Compound, Symmetry, Case, Theory, Remark, Result
the reaction Ir(C2H4)2(acac)* → Ir(C2H4)(acac)* + C2H4* on Ir(111) precovered with 15.5 Zn per nm², -, "1.61 nm² cell, acac: acetylacetonate", RPBE//rev-vdW-DF2, it binds differently on the clean surface; the clean surface's value is doubtful, "transition-state energy relative to that on the clean surface, both referenced to the gas phase 1.05 eV"
amorphous GaZnO_x (Ga/Zn = 1/1), -, metal with the most spin at an O vacancy holding one H (charge 0; with one electron trapped on metals), HSE06 on r2SCAN geometries, not checked against measurements; a learned potential made the glass; this method's Ga and In couplings were 30 to 70% too small in two measured radicals; the isotropic part lacks core polarization; such forms are almost never the stable ones; some sites may ionize in a larger cell, average ⁶⁹Ga A_iso over 24 sites where that is Ga 2402 MHz; min. A_iso(⁶⁹Ga) of 24 sites where that is Ga 693 MHz; most positive signed A_iso of ⁶⁹Ga among 24 sites where that is Ga 4383 MHz; variation (1σ) of the isotropic hyperfine coupling constant of the ⁶⁹Ga nucleus over 24 sites where that metal is Ga 992 MHz
pristine Mo(110), -, "band of the symmetric C-H stretch of CH3 bonded to Pt (one mode per cell) at the reacting site after the step Pt(MeCp)Me3 → Pt(MeCp)Me2* + Me*, in-plane cell area of 1.1 nm²", r2SCAN+rVV10, "other bonds also changed, which the equation doesn't show; the product may have lower forms", average length of the stretching bonds 1.095 Å; longitudinal interatomic force constant (Cartesian IFC) of the bond 29.9 eV/Å²
ZnTe, "F-43m, cubic", "H interstitial defect, spin magnetic moments of 1 and 0 μB in charge states 0 and -1, respectively", HISS, one charge is never the lowest (negative U); one vibration describes it poorly; such values missed their lab check, "ħω_eff, charge state q = 0, along the 0/-1 configuration coordinate 18 meV; Huang–Rhys factor S for relaxation in charge state -1 from the geometry of charge state 0 83; ħω_eff, charge state q = -1, along the 0/-1 configuration coordinate 21 meV"
clean InP(110) slab, -, "F atom (bonded to P of the surface) of reacted SF6 (split into F3S (with no bond to the surface), 2 × F (on In) and F (on P)), adsorbed at a surface density of 0.68 × 10¹⁴ per cm²", r2SCAN ΔSCF on r2SCAN+rVV10 geometries, not checked against measurements; other products may be lower, "F 1s core-electron binding energy shift (ΔCEBE) relative to F bound to S in an isolated SF6 molecule -4.06 eV; initial-state contribution to the F 1s core-level shift relative to F bonded to S in gas-phase SF6 -1.11 eV; F 1s BE shift due to final-state effects, referenced to F bound to S in SF6 vapor -2.95 eV"
bare monoclinic-phase HfO2 (-111) substrate, -, "Zr atom (bonded to 3 N and 5 C, and to 2 O of the surface) of intact adsorbed ZrCp(NMe2)3, adsorbed at a surface density of 0.76 × 10¹⁴ per cm²", r2SCAN on r2SCAN+rVV10 geometries, -, "ground-state Bader charge of Zr 2.39 e; final-state partial charge on Zr from Bader analysis, including the charge of the core hole 2.27 e; Bader electron gain ΔN of the adsorbate in response to core ionization (overestimates the transferred charge) 0.28"
"unsupported MgO(100) film (NaCl structure, Fm-3m, 8 cation layers)", -, "2 by 2 cell, each surface having taken up 4 HF for every 35 Å²", r2SCAN+rVV10, not checked against measurements; sensitive to the arrangement of H; the k-mesh can miss a band edge, IP (average of both sides) 5.52 eV; EA (average of both surfaces) 1.14 eV; calculated bandgap energy (counting any surface states) 4.4 eV
hafnon (HfSiO4), -, "substitutional Mn on the Hf site, charge -1, spin 2, about C2v symmetry, nucleus: Hf with 8 O at 2.01 to 2.28 Å, 3.64 Å from the atom with the most spin, mean of 2 alike", DD-PBE0 on HSE06 geometries, -, net unpaired spin inside the atomic Voronoi polyhedron 0.003 electrons
diamond-cubic Ge, "Fd-3m, cubic", "pair made of substitutional Si and substitutional As, at the measured lattice, charge +1, C3v symmetry, local vibrational mode: the highest of 2, 2-fold degenerate", DFT-r2SCAN, -, ²⁸Si→³⁰Si isotope shift of the harmonic frequency for the defect's Si atom -10.3 1/cm
W(110) with half a monolayer of O adsorbed at three-fold hollows in a (2×1) pattern, -, "F atom (bonded to 3 W of the surface) of reacted MoF6 (split into F5Mo (on O and W) and F (on W)), adsorbed at a surface density of 0.88 × 10¹⁴ per cm²", PBEsol ΔSCF on r2SCAN+rVV10 geometries, "its lab check passed, but had no case like this; other products may be lower", "F 1s binding energy (referenced to the Fermi level, calibrated to one measured line) 684.83 eV"
model 3 of an O vacancy near the interface of SiO2 on polar 4H-SiC faces, -, "depth 5.3 Å from interface 1 into amorphous SiO2, 4H-SiC Si face (0001), site bonded to 2 Si", DFT-HSE06, one site in one model; one charge is only metastable; this method missed its lab check; includes rebonding, "offset ΔQ of the potential energy minima in the configuration coordinate diagram, +1/0 13.1 amu^½ Å"
amorphous In-Ga-Zn oxide (In:Ga:Zn = 1:4:1), -, "O atom (bonded to 1 In, 1 Ga and 2 Zn; 2.94 Å from the defect) at an O vacancy holding one H (charge +1; as H on metal; the missing O was bonded to 1 In, 1 Ga and 1 Zn; nearest metals Ga at 1.9 Å, In at 2.1 Å, Zn at 2.2 Å, Ga at 3.5 Å and Zn at 3.6 Å)", LAK on r2SCAN geometries, "such values missed their lab check; a learned potential made the glass; the sign means little, as η is near 1", ¹⁷O NMR quadrupolar coupling parameter C_Q -1.86 MHz
the reaction SiHCl3* → SiCl3* + H* on Ru/Si-terminated CsCl-type RuSi(110) precovered with 16.5 Ru per nm², -, 0.97 nm² cell, RPBE//rev-vdW-DF2, the program warned about an electronic state; the clean surface's value is doubtful; the saddle is mainly another motion than the bond's breaking; the top lies below the separated reactants or products, "transition-state energy relative to that on the clean surface, both referenced to the gas phase -0.06 eV"
clean TiN(100) slab, -, "B atom (bonded to 3 C, and to N of the surface) of intact adsorbed BMe3, adsorbed at a surface density of 0.86 × 10¹⁴ per cm²", r2SCAN ΔSCF on r2SCAN+rVV10 geometries, not checked against measurements; the hole is probably overscreened in this small cell, "core-level B 1s binding-energy shift (relative to B bonded to 3 C in gaseous BMe3, after adding the adsorbate-free surface's work function) -3.09 eV; final-state (screening) part of the B 1s shift (relative to B bonded to 3 C in gaseous BMe3, after adding the adsorbate-free surface's work function) -3.00 eV"
"SiH2Cl2* → SiHCl2* + H* on δ-Ni2Si(100) (b < a < c), Ni-terminated, 13.4 Si nm⁻² precoverage", -, in-plane cell area 1.05 nm², rev-vdW-DF2, not checked against measurements; the surface itself rearranges, energy of reaction with all species adsorbed separately -1.34 eV
the aqueous cleavage of the Sc-O bond of ScF2(H2O)-OSc(OH)2(H2O) (a cluster model of Sc2O3) by water, -, "3 further explicit waters, in pure water, hydrolysis", PBE0-D3(BJ)/SMD//B3LYP-D4, "this method missed its lab check; includes the metal's uptake of water; the metal may hold too few waters; forms with a further bridge, which can be much lower, were left out", Gibbs free energy of the reactant complex relative to the separated reactants at 25 °C -68.2 kJ mol⁻¹; Gibbs free energy of activation for Sc–O bond cleavage at 25 °C relative to the separated reactants -28.1 kJ mol⁻¹; Gibbs free energy of the product complex relative to the separated reactants at 25 °C -45.4 kJ mol⁻¹